DFT results

Crystal, Symmetry, System, Method, Remark, Result
InCu3Au4Sn4(100) surface, C2/m, 6.6 Å thick layer, DFT-PBEsol, "doubtful: the k-mesh, or the interpolation on it, may be too coarse", work function 4.37 eV
KFeCl3, C2/m, -, DFT-PBEsol, -, length of lattice vector a 11.96 Å; b 8.940 Å; cell length c 4.959 Å; mass per unit volume 2.525 g/cc; average nearest-neighbour interatomic distance 2.438 Å; lattice angle β of the conventional cell 92.40 degrees
ZnCd3As4O14, P1, -, r2SCAN0, -, computed bandgap 4.81 eV
MgSc4AgZn2, R-3m, "(11-20) surface, 11.9 Å film", DFT-PBEsol, -, average DOS within approximately ±0.2 eV of the Fermi level 1.076 states/eV per atom
HgZn7SeTe7, Pm, "neutral Se-on-Te antisite defect (Se_Te) (site 7 of 7), 32-atom supercell, elemental reference states", PET-OMat-S (machine-learned potential), -, defect formation energy -0.23 eV
MnAl6, Cmcm, "Au at the Mn position (Au_Mn), 1/4 substitution", SevenNet-0 (machine-learned potential), -, ΔE_sub 0.37 eV
VPt2Pd, P4/mmm, "neutral N at an interstitial site (N_i), 32-atom supercell, elemental reference states", SevenNet-l3i5 (machine-learned potential), -, defect formation energy 1.31 eV
YSc6Se7S, Pmm2, far pair, HISS, -, average DOS within approximately ±0.4 eV of the Fermi level 0.322 states/eV per atom